First-principles data

## aqueous etch step in which F⁻ breaks the Ge-O bond of Ge(OH)3-OH, 3 additional explicit water molecules, 1 M etchant, associative mechanism
r2SCAN-D4/SMD//B3LYP-D4 results
remark: this method missed its lab check; the change with temperature is unreliable
log10 of the reaction rate per bond in 1/s from the Eyring equation at 80 °C with 1 M etchant: 3.0